DFT results

compound & symmetry & case & method & result \\
\hline
InAgGeS4 & No. 82 & chlorine-for-sulfur substitution (Cl_S), 1/20 substitution & r2SCAN+D3(BJ)-ATM & calculated E$_{LUMO}$ − E$_{HOMO}$ 0.749 eV \\
BeCu2SiTe4 & I-42m & Se substituting for Te, 1 in 16 & r2SCAN+D4 & substitutional energy -0.43 eV \\